Simulation summary

Formula, Symmetry, System, Functional, Remark, Result
Ti4TaAg3Al2, P4mm, -, DFT-PBEsol, -, lowest optical phonon at the zone centre (negative if imaginary) 52.10 cm⁻¹; resistivity from phonons at 300 K (in the basal plane) 29.14 μΩ cm; resistivity from phonons at 300 K (along c) 126.2 μΩ cm; electron-phonon coupling constant λ 0.536; electrons' mean free path at 300 K 2.842 nm
Hg2TiSe2S2, Fmm2, -, HISS, doubtful, mean electron mass 0.43 m_e
MgAuPtAl, F-43m, -, DFT-r2SCAN, -, "density of states within about 0.2 eV of the Fermi level 0.267 states/eV per atom; mean Fermi velocity 12.28 10⁵ m/s; Drude plasma energy (mean over directions) 8.258 eV; resistivity times mean free path, ρλ (mean over directions) 8.932 10⁻¹⁶ Ω m²"
Sr2Ni2SiGe5, Amm2, -, MACE-MPA-0 (machine-learned potential), -, energy of formation -0.47 eV/atom
Sn3Si5, R3m, -, MACE-MPA-0 (machine-learned potential), -, bulk modulus 73 GPa
Sr4SeTe2S, Cmmm, -, DFT-HSE06, -, density 4.435 g/cm³; mean distance to the nearest neighbour 3.202 Å; lattice constant a 9.122 Å; lattice constant b 12.90 Å; lattice constant c 4.560 Å; mean distance from Te to its 6 nearest neighbours 3.225 Å
CaZn2GaSi, I4mm, -, TM, -, volume 17.7 Å³/atom
AgZr2Sn, I4/mmm, -, DFT-r2SCAN, -, volume 20.9 Å³/atom
V3Ru, Immm, -, DFT-r2SCAN, -, energy of formation -0.34 eV/atom
MgPtPd2, P4/mmm, -1% biaxial strain in the (001) plane, PET-OMat-S (machine-learned potential), -, volume 15.5 Å³/atom
LiCdSb, P63mc, -, DFT-r2SCAN, -, density 5.440 g/cm³; mean distance to the nearest neighbour 2.878 Å; lattice constant a 4.681 Å; lattice constant c 7.757 Å; mean distance from the Cd site to its 7 nearest neighbours 3.058 Å
SnGeN2, I-42d, -, PET-MAD-S 1.6 (machine-learned potential), -, lowest optical phonon at the zone centre (negative if imaginary) -249.7 cm⁻¹